Calculated properties

When AlMe3 adsorbed on α-cristobalite SiO2(101) with 4.9 Si-CH3 per nm² (coverage 0.61 per nm², intact) is calculated with rev-vdW-DF2//r²SCAN+rVV10 (remark: not checked against measurements; counts from the monomer, though the vapour can be largely dimers), the binding energy to the surface (negative if bound) is -0.36 eV.